DFT results

When Au2Ga2Te3Se in C2 is calculated with HSE06 (remark: doubtful: the cell and its end members may not have kept one structure), the excess enthalpy over a mechanical mixture of I-42d AuGaTe<sub>2</sub> and I-42d AuGaSe<sub>2</sub> is 9.073 meV per atom.